Calculated properties

- F on an O site at the (101) twin boundary of monoclinic HfO2, charge state +1, one solute atom per 0.82 nm²: DD-PBE0 (remark: not checked against measurements; no finite-size charge correction) segregation energy from a substitutional site in bulk HfO2 (negative if bound) (most stable site) -0.19 eV